r²SCAN0+SOC gives NaLaLi2Cl6 in R3 a volume of 24 Å³/atom.
PET-OMat-S (machine-learned potential) gives Ti2BTe in R-3m a volume of 16 Å³/atom.
r²SCAN+rVV10 predicts that TlGaSSe in C2/m has a volume of 25 Å³/atom.
DFT (PBEsol) gives trigonal SnGeSi$_4$ in P3m1, no. 156 a volume of 23 Å³/atom.
DFT (PBEsol) predicts that tetragonal RhCu in P4/mmm, no. 123 has a volume of 13 Å³/atom.
HISS gives tetragonal Ba$_2$CaLaSb$_2$ in P-4m2, no. 115 a volume of 39 Å³/atom.
DFT (r2SCAN) predicts that orthorhombic ZrS$_2$ (zirconium(IV) sulfide) in Pbca, no. 61 has a volume of 20 Å³/atom.
hybrid DFT (HSE06) predicts that wurtzite-kesterite Ag$_2$ZnSiS$_4$ has a volume of 21 Å³/atom.